Simulation summary

Within r²SCAN+rVV10, Y_1 on clean AlN(10-10) is found to have a distance to the nearest N atom (at the easiest hop's saddle) of 2.04 Å, a height above the clean surface's outermost atom (at the easiest hop's saddle) of 1.94 Å, a Bader charge (at the easiest hop's saddle) of 1.19 e and a magnitude of its Hirshfeld spin moment (at the easiest hop's saddle) of 0.08 μB.